Computed values

r2SCAN+rVV10 with HSE06 band edges gives the lead fluorobromide (001)/zinc telluride (110) heterojunction a valence offset (film less substrate) of -2.15 eV and a conduction offset (film less substrate) of -0.922 eV. r2SCAN+rVV10 with HSE06 band edges predicts that the Gd3GaO6(110)/potassium tetrachloropalladate(II) (201) heterojunction (remark: 4f levels left out) has a valence offset (film less substrate) of 1.56 eV and a conduction offset (film less substrate) of 3.83 eV. r2SCAN+rVV10 with HSE06 band edges gives the sodium iodide (100)/CaMg2Sb2(10-11) heterojunction a valence offset (film less substrate) of -2.76 eV and a conduction offset (film less substrate) of 0.534 eV. r2SCAN+rVV10 with HSE06 band edges gives the AlGaN2(110) [wurtzite (10-10)]/silicon triboride (110) heterojunction a valence offset (film less substrate) of -2.02 eV and a conduction offset (film less substrate) of 0.175 eV. r2SCAN+rVV10 with HSE06 band edges predicts that the barium oxide (100)/tetragonal barium titanate (100) heterojunction has a valence offset (film less substrate) of 0.102 eV and a conduction offset (film less substrate) of 0.0441 eV. r2SCAN+rVV10 with HSE06 band edges predicts that the potassium fluoride (100)/t-HfO2(001) heterojunction, coincidence cell 3 has a valence offset (film less substrate) of 0.00128 eV and a conduction offset (film less substrate) of 2.10 eV. r2SCAN+rVV10 with HSE06 band edges gives the lead telluride (100)/beryllium selenide (100) heterojunction a valence offset (film less substrate) of 0.199 eV and a conduction offset (film less substrate) of -2.75 eV. r2SCAN+rVV10 with HSE06 band edges predicts that the lithium chloride (100)/silver zinc tin sulfide (001) heterojunction, coincidence cell 2 has a valence offset (film less substrate) of -2.92 eV and a conduction offset (film less substrate) of 3.65 eV. r2SCAN+rVV10 with HSE06 band edges predicts that the zirconium disulfide (0001)/t-HfO2(101) heterojunction has a valence offset (film less substrate) of 0.962 eV and a conduction offset (film less substrate) of -3.67 eV. r2SCAN+rVV10 with HSE06 band edges predicts that the magnesium oxide (100)/Bi2Al4O9(010) heterojunction has a valence offset (film less substrate) of 0.563 eV and a conduction offset (film less substrate) of 3.40 eV. r2SCAN+rVV10 with HSE06 band edges predicts that the neodymium oxysulfide (0001)/tungsten disulfide (0001) heterojunction (remark: 4f levels left out) has a valence offset (film less substrate) of -0.0837 eV and a conduction offset (film less substrate) of 2.30 eV. r2SCAN+rVV10 with HSE06 band edges predicts that the vanadium pentoxide (001)/hexagonal cadmium sulfide (10-10) heterojunction has a valence offset (film less substrate) of -2.12 eV and a conduction offset (film less substrate) of -1.47 eV.